Calculations on CaBiFeO4 (Pca21) with r²SCAN+U yield a net moment of 0.00 μB/atom.
Calculations on Ti2RuSi (R-3m) with r²SCAN yield a volume of 15.0 Å³/atom.